DFT results

Crystal	Space group	System	Method	Bond length d of the most stretched Ru–Ru pair at a tensile strain of 11.2% [Å]	Bond length d of the most stretched Ru–Ru pair at a tensile strain of 11.9% [Å]	Bond length d of the most stretched Ru–Ru pair at a tensile strain of 12.5% [Å]	Bond length d of the most stretched Ru–Ru pair at a tensile strain of 12.8% [Å]	Bond length d of the most stretched Ru–Ru pair at a tensile strain of 13.1% [Å]	Bond length d of the most stretched Ru–Ru pair at a tensile strain of 13.4% [Å]
Ru	P63/mmc	ordered alloy with W on 1 of 16 Ru sites, neutral Ru15W cell of symmetry P-6m2, in tension along [0001], other stresses relaxed	r2SCAN	2.843	2.927	2.983	3.009	3.030	3.046